Calculated properties

[SevenNet-0 (machine-learned potential)] spinel zinc gallate, neutral zinc-site vacancy, relative to the pure elements, supercell of 28 atoms: defect formation energy = 6.2 eV
[r2SCAN] rhombohedral CdZn₂In₂O₆ (cadmium zinc indium oxide) in R3m, neutral antisite indium on the cadmium sublattice, relative to the pure elements, supercell of 44 atoms: defect formation energy = -0.8 eV
[r²SCAN+D3(BJ)] Li3Sb in Fm-3m, neutral Sb vacancy, 64-atom cell, Li-rich (remark: doubtful: it includes the strain energy of another functional's geometry): defect formation energy = 1.1 eV
[LDA] In3GaSe3S in P3m1, neutral Se vacancy (site 1 of 3), 32-atom cell, from the pure elements (remark: doubtful: it includes the strain energy of another functional's geometry): defect formation energy = 2.3 eV
[SCAN] monoclinic InGa₂Sb₃ (indium gallium antimonide) in Cm, neutral antisite gallium on the antimony sublattice (next to 2 Ga and 2 In), relative to the pure elements, supercell of 30 atoms (remark: doubtful: it includes the strain energy of another functional's geometry): defect formation energy = 1.2 eV
[PBEsol] monoclinic InAl₂N₃ (indium aluminum nitride) in Cm, neutral indium-site vacancy (site 2 of 2), relative to the pure elements, supercell of 36 atoms (remark: doubtful: it includes the strain energy of another functional's geometry): defect formation energy = 6.2 eV
[PBE] trigonal ordered HgS₀.₅Se₀.₅ in P3m1, neutral selenium-site vacancy, -3% biaxial (0001) strain, 36-atom supercell, elemental reference states (remark: doubtful): defect formation energy = 0.9 eV
[MACE-MPA-0 (machine-learned potential)] orthorhombic ordered Hf₀.₂₅Zr₀.₇₅O₂ in Amm2, neutral oxygen-site vacancy (site 2 of 6), relative to the pure elements, supercell of 24 atoms: defect formation energy = 5.7 eV
[PBE] delta3-molybdenum mononitride, neutral nitrogen-site vacancy (site 2 of 2), supercell of 32 atoms, under molybdenum-rich conditions: defect formation energy = 0.9 eV
[PET-OMat-S (machine-learned potential)] monoclinic C1 Ge1 Si2 in Cm, neutral carbon-site vacancy, +2% biaxial strain in the (101̄0) plane of the ordered structure, 32-atom supercell, referenced to the pure elements: defect formation energy = -2.1 eV
[SevenNet-l3i5 (machine-learned potential)] delafossite silver indium oxide in R3̄m, neutral oxygen-site vacancy, relative to the pure elements, supercell of 28 atoms: defect formation energy = 3.2 eV
[PET-MAD-S 1.6 (machine-learned potential)] tetragonal LaScSb (lanthanum scandium antimonide) in I4/mmm, neutral antisite scandium on the lanthanum sublattice, relative to the pure elements, supercell of 30 atoms: defect formation energy = 0.8 eV